Computed values

Sb_3 on Mo(110)-(2×1)-O (0.5 ML, threefold hollow sites), lowest form found, including any reaction with the surface; r2SCAN+rVV10 (remark: it reacts with the surface, and a lower structure may well be missing); shortest Sb-Sb bond length in the cluster: 3.00 Å; d_min(Mo_surf): 2.76 Å; total Bader charge of the cluster: -0.46 e; net Hirshfeld spin moment of the cluster: 0.0 μB; E_adh (vs. isolated cluster at its as-adsorbed geometry, positive if bound): 7.91 eV
4-atom Sb cluster on the bare MgO(100) surface, lowest flat-lying form; r2SCAN+rVV10; shortest Sb-Sb bond length in the cluster: 2.79 Å; d_min(O_surf): 2.32 Å; total Bader charge of the cluster: -0.28 e; net Hirshfeld spin moment of the cluster: 0.0 μB; E_adh (vs. isolated cluster at its as-adsorbed geometry, positive if bound): 1.22 eV